DFT results

Pb4Hf3O10 (#139) | DFT-r2SCAN | hole effective mass (harmonic mean over directions): 0.633 m_0
Ga5Al3Se5S3 (#156), at p = 1.5 GPa | DFT (LDA) | electron band mass: 0.48 m_0
ZrSi2 (#63), +1.5% strain applied along the [100] axis | DFT-PBEsol | total energy per atom referenced to zero strain: 2.277 meV per atom | uniaxial stress (+ tensile, − compressive): 2.975 GPa
orthorhombic PdSi, +1.5% strain applied along the [010] axis | DFT-r2SCAN | maximum distance from Pd to its first-shell neighbors: 2.914 Å | average lateral strain: -0.527 %